Calculated properties

Formula  Symmetry  System  Method  Remark  Result
fully OH-passivated Si(111) (one group on each first-layer atom)  -  band of the skeletal bend at Mo bonded to Cl and three O (mixed with the torsion of OH bonded to Si; 2 modes per cell) at the reacting site after the step O-H* + MoO2Cl2 → O-MoO2Cl* + HCl, 1.2 nm² cell  r²SCAN+rVV10  not checked against measurements; an idealized termination; the product may have lower forms  infrared intensity (per cell, field normal to the surface) 3.5 km/mol
hexagonal Pd2Si  P-62m  freestanding 1.25-nm-thick (0001)-oriented thin film, 7 atomic layers, both faces Pd/Si-terminated and cut 1.75 Å above the next Pd/Si layer  r2SCAN  not checked against measurements  excess energy over the bulk crystal (0 K, surplus atoms referred to diamond Si) 0.198 eV/atom; excess energy per nominal surface area (0 K, surplus atoms referred to diamond Si) 1.40 J/m²
orthorhombic Sb2Se3  -  interstitial gold (Au_i)  HSE06  this charge state isn't settled  distance from the Au atom to its nearest neighbour, Se (charge +3) 2.51 Å; distance from the Au atom to its nearest neighbour, Se (charge +1) 2.39 Å; distance from the Au atom to its nearest neighbour, Se (charge -1) 2.68 Å
β-Si3N4(0001) with 6.0 NH2/nm² and 6.0 NH/nm²  -  band of the symmetric N-C stretch of CH3 bonded to N (2 modes per cell) at the reacting site after the step N-H* + HfCp(NMe2)3 → N-Hf(C5H5)(NMe2)2* + HNMe2, 1.5 nm² cell  PBEsol  not checked against measurements; the product may have lower forms  infrared intensity (per cell, field normal to the surface) 11 km/mol
amorphous In-Ga mixed oxide with a molar In-to-Ga ratio of 3:1  -  Ga atom (bonded to 6 O; 2.43 Å from the defect) at interstitial H (charge +1; as a hydroxyl; nearest metals Ga at 2.4 Å, In at 2.6 Å, In at 2.7 Å, In at 2.8 Å and In at 3.1 Å)  r2SCAN  not checked against measurements; a learned potential made the glass; without the cell's charged background, about 0.2 eV higher per unit of positive charge; with the core hole its sign may differ  initial-state Ga 1s binding-energy shift (relative to its element's mean in the defect-free film) -0.40 eV; initial-state Ga 1s binding-energy shift (relative to the same atom without the defect) 0.12 eV
non-polar orthorhombic (Pbcn) ZrO2 with S on 6.25% of the anion sites  -  stress-free, Zr32O60S4 cell  r²SCAN+rVV10  -  volume per cation site 37.72 Å³
cubic WN  Pm-3m  interstitial argon (Ar_i), most stable site, Ar takes a site of N and pushes that atom out, Ar next to 4 W and 9 N, host N displaced off the lattice sites, Ar taken from Ar gas  PBEsol on rescaled r²SCAN geometries  not checked against measurements; the lowest interstitial has a host atom off its site, which may take a high barrier to reach; in the undisturbed crystal it would dissolve less, bind to vacancies much more strongly and perhaps move faster; the small cell strains the interstitial, raising its energy  solution energy (without zero-point energy) 8.89 eV; solution energy (with zero-point energy from r2SCAN) 8.94 eV
bixbyite Y2O3  -  iron at the yttrium position (Fe_Y), on the Y site with 6 O neighbours at a mean 2.28 Å, net spin 5 μB at charge 0 and 4 μB at charge -1  HISS  such barriers missed their lab check, and real ones can be far lower  classical capture barrier from the configuration-coordinate curves (electron capture at charge 0) 0.46 eV; Marcus capture barrier (electron capture at charge 0) 0.41 eV